the gas-phase reaction SbCl3(NH3) → SbCl3 + NH3 / a collision-limit estimate on CCSD(T)//PBE0-D3(BJ) (remark: not checked against measurements; at the collision or kT/h limit) / log10 of an upper bound on the high-pressure rate constant in s⁻¹ (300 °C) 13.1 / log10 of an upper bound on the high-pressure rate constant in s⁻¹ (400 °C) 13.1
the gas-phase reaction Si(NMe2)3(OiPr) → Si(NMe2)2(OiPr) + NMe2 / a collision-limit estimate on PBE0-D3(BJ) (remark: not checked against measurements) / log10 of an upper bound on the high-pressure rate constant in s⁻¹ (200 °C) -22.9 / log10 of an upper bound on the high-pressure rate constant in s⁻¹ (300 °C) -15.3 / log10 of an upper bound on the high-pressure rate constant in s⁻¹ (400 °C) -10.0
gas-phase reaction CoCl2(tmeda) → CoCl2 + tmeda, tmeda: tetramethylethylenediamine / a collision-limit estimate on CCSD(T)//PBE0-D3(BJ) (remark: not checked against measurements) / log10 of an upper bound on the high-pressure rate constant in s⁻¹ (200 °C) -8.2 / log10 of an upper bound on the high-pressure rate constant in s⁻¹ (300 °C) -3.5 / log10 of an upper bound on the high-pressure rate constant in s⁻¹ (400 °C) -0.3
the gas-phase reaction SnMe3 → SnMe2 + Me / a collision-limit estimate on ωB97M-V//PBE0-D3(BJ) (remark: not checked against measurements) / log10 of an upper bound on the high-pressure rate constant in s⁻¹ (200 °C) -0.8 / log10 of an upper bound on the high-pressure rate constant in s⁻¹ (300 °C) 2.4 / log10 of an upper bound on the high-pressure rate constant in s⁻¹ (400 °C) 4.7
gas-phase reaction VCl3(NHtBu) → VCl3 + NHtBu / a collision-limit estimate on ωB97M(2)//PBE0-D3(BJ) (remark: not checked against measurements) / log10 of an upper bound on the high-pressure rate constant in s⁻¹ (200 °C) -15.0 / log10 of an upper bound on the high-pressure rate constant in s⁻¹ (300 °C) -8.9 / log10 of an upper bound on the high-pressure rate constant in s⁻¹ (400 °C) -4.7
the gas-phase reaction [BH2Me]2 → 2 BH2Me / a collision-limit estimate on PBE0-D3(BJ) (remark: not checked against measurements) / log10 of an upper bound on the high-pressure rate constant in s⁻¹ (200 °C) 2.4 / log10 of an upper bound on the high-pressure rate constant in s⁻¹ (300 °C) 5.4 / log10 of an upper bound on the high-pressure rate constant in s⁻¹ (400 °C) 7.4
gas-phase reaction BH2(OMe) → BH2 + OMe / a collision-limit estimate on ωB97M(2)//PBE0-D3(BJ) (remark: not checked against measurements) / log10 of an upper bound on the high-pressure rate constant in s⁻¹ (200 °C) -46.5 / log10 of an upper bound on the high-pressure rate constant in s⁻¹ (300 °C) -35.2 / log10 of an upper bound on the high-pressure rate constant in s⁻¹ (400 °C) -27.2
gas-phase reaction MoCl(NH2)4 → MoCl(NH2)3 + NH2 / a collision-limit estimate on ωB97M-V//PBE0-D3(BJ) (remark: not checked against measurements; a ground state's spin is unsure) / log10 of an upper bound on the high-pressure rate constant in s⁻¹ (200 °C) -9.0 / log10 of an upper bound on the high-pressure rate constant in s⁻¹ (300 °C) -4.2 / log10 of an upper bound on the high-pressure rate constant in s⁻¹ (400 °C) -0.8
the gas-phase reaction GaBr3(C2H4) → GaBr3 + C2H4 / a collision-limit estimate on ωB97M-V//PBE0-D3(BJ) (remark: not checked against measurements; a ligand is only loosely held) / log10 of an upper bound on the high-pressure rate constant in s⁻¹ (200 °C) 12.7
gas-phase reaction TiCl3(NHEt) → TiCl3 + NHEt / a collision-limit estimate on CCSD(T)//PBE0-D3(BJ) (remark: not checked against measurements) / log10 of an upper bound on the high-pressure rate constant in s⁻¹ (200 °C) -17.9 / log10 of an upper bound on the high-pressure rate constant in s⁻¹ (300 °C) -11.5 / log10 of an upper bound on the high-pressure rate constant in s⁻¹ (400 °C) -7.0
gas-phase reaction Fe(tfac)2 → Fe(tfac) + tfac, tfac: trifluoroacetylacetonato / a collision-limit estimate on ωB97M-V//PBE0-D3(BJ) (remark: not checked against measurements; a ground state's spin is unsure) / log10 of an upper bound on the high-pressure rate constant in s⁻¹ (200 °C) -32.5 / log10 of an upper bound on the high-pressure rate constant in s⁻¹ (300 °C) -23.2 / log10 of an upper bound on the high-pressure rate constant in s⁻¹ (400 °C) -16.6
gas-phase reaction Pt(CO)3(CNMe) → Pt(CO)2(CNMe) + CO, CNMe: methyl isocyanide / a collision-limit estimate on ωB97M(2)//PBE0-D3(BJ) (remark: not checked against measurements) / log10 of an upper bound on the high-pressure rate constant in s⁻¹ (200 °C) 12.1
the gas-phase reaction Si(NMe2)2(OH)2 → Si(NMe2)2(OH) + OH / a collision-limit estimate on ωB97M-V//PBE0-D3(BJ) (remark: not checked against measurements) / log10 of an upper bound on the high-pressure rate constant in s⁻¹ (200 °C) -44.0 / log10 of an upper bound on the high-pressure rate constant in s⁻¹ (300 °C) -33.1 / log10 of an upper bound on the high-pressure rate constant in s⁻¹ (400 °C) -25.4
gas-phase reaction ZrEt4 → ZrEt3 + Et / a collision-limit estimate on CCSD(T)//PBE0-D3(BJ) (remark: not checked against measurements) / log10 of an upper bound on the high-pressure rate constant in s⁻¹ (200 °C) -12.7 / log10 of an upper bound on the high-pressure rate constant in s⁻¹ (300 °C) -7.0 / log10 of an upper bound on the high-pressure rate constant in s⁻¹ (400 °C) -3.1
gas-phase reaction WCl3 → WCl2 + Cl / a collision-limit estimate on ωB97M-V//PBE0-D3(BJ) (remark: not checked against measurements; a ground state's spin is unsure) / log10 of an upper bound on the high-pressure rate constant in s⁻¹ (200 °C) -30.5 / log10 of an upper bound on the high-pressure rate constant in s⁻¹ (300 °C) -22.2 / log10 of an upper bound on the high-pressure rate constant in s⁻¹ (400 °C) -16.4
the gas-phase reaction TeH(iPr) → TeH + iPr / a collision-limit estimate on CCSD(T)//PBE0-D3(BJ) (remark: not checked against measurements; spin-orbit coupling is treated only roughly) / log10 of an upper bound on the high-pressure rate constant in s⁻¹ (200 °C) -5.3 / log10 of an upper bound on the high-pressure rate constant in s⁻¹ (300 °C) -1.3 / log10 of an upper bound on the high-pressure rate constant in s⁻¹ (400 °C) 1.5
gas-phase reaction NbF5 → NbF4 + F / a collision-limit estimate on r²SCAN-D4//PBE0-D3(BJ) (remark: not checked against measurements) / log10 of an upper bound on the high-pressure rate constant in s⁻¹ (200 °C) -41.2 / log10 of an upper bound on the high-pressure rate constant in s⁻¹ (300 °C) -30.9 / log10 of an upper bound on the high-pressure rate constant in s⁻¹ (400 °C) -23.6
gas-phase reaction PFCl2 → PCl2 + F / a collision-limit estimate on PBE0-D3(BJ) (remark: not checked against measurements) / log10 of an upper bound on the high-pressure rate constant in s⁻¹ (200 °C) -34.6 / log10 of an upper bound on the high-pressure rate constant in s⁻¹ (300 °C) -25.6 / log10 of an upper bound on the high-pressure rate constant in s⁻¹ (400 °C) -19.2
gas-phase reaction Ru(C2Me2)(CO)4 → Ru(C2Me2)(CO)3 + CO, C2Me2: 2-butyne / a collision-limit estimate on ωB97M-V//PBE0-D3(BJ) (remark: not checked against measurements) / log10 of an upper bound on the high-pressure rate constant in s⁻¹ (200 °C) 8.6 / log10 of an upper bound on the high-pressure rate constant in s⁻¹ (300 °C) 10.3 / log10 of an upper bound on the high-pressure rate constant in s⁻¹ (400 °C) 11.4
gas-phase reaction ZrCpBr3 → ZrCpBr2 + Br / a collision-limit estimate on r²SCAN-D4//PBE0-D3(BJ) (remark: not checked against measurements) / log10 of an upper bound on the high-pressure rate constant in s⁻¹ (200 °C) -25.3 / log10 of an upper bound on the high-pressure rate constant in s⁻¹ (300 °C) -17.8 / log10 of an upper bound on the high-pressure rate constant in s⁻¹ (400 °C) -12.5
gas-phase reaction GeF3(OH) → GeF2(OH) + F / a collision-limit estimate on PBE0-D3(BJ) (remark: not checked against measurements) / log10 of an upper bound on the high-pressure rate constant in s⁻¹ (200 °C) -37.9 / log10 of an upper bound on the high-pressure rate constant in s⁻¹ (300 °C) -28.2 / log10 of an upper bound on the high-pressure rate constant in s⁻¹ (400 °C) -21.4
gas-phase reaction [InH2(OH)]2 → 2 InH2(OH) / a collision-limit estimate on r²SCAN-D4//PBE0-D3(BJ) (remark: not checked against measurements) / log10 of an upper bound on the high-pressure rate constant in s⁻¹ (200 °C) -3.6 / log10 of an upper bound on the high-pressure rate constant in s⁻¹ (300 °C) 0.2 / log10 of an upper bound on the high-pressure rate constant in s⁻¹ (400 °C) 2.9
the gas-phase reaction ZnMe(StBu) → ZnMe + StBu / a collision-limit estimate on r²SCAN-D4//PBE0-D3(BJ) (remark: not checked against measurements) / log10 of an upper bound on the high-pressure rate constant in s⁻¹ (200 °C) -18.5 / log10 of an upper bound on the high-pressure rate constant in s⁻¹ (300 °C) -12.1 / log10 of an upper bound on the high-pressure rate constant in s⁻¹ (400 °C) -7.6
the gas-phase reaction Ti(CH2SiMe3)(NMe2)3 → Ti(NMe2)3 + CH2SiMe3 / a collision-limit estimate on r²SCAN-D4//PBE0-D3(BJ) (remark: not checked against measurements) / log10 of an upper bound on the high-pressure rate constant in s⁻¹ (200 °C) -9.5 / log10 of an upper bound on the high-pressure rate constant in s⁻¹ (300 °C) -4.3 / log10 of an upper bound on the high-pressure rate constant in s⁻¹ (400 °C) -0.6